Simulation summary

compound; case; functional; remark; conduction band minimum below the vacuum level [eV]
Hf2ZrTiN4Br4; freestanding sheet, +2.25% in-plane biaxial strain; DFT (r2SCAN); doubtful; 5.20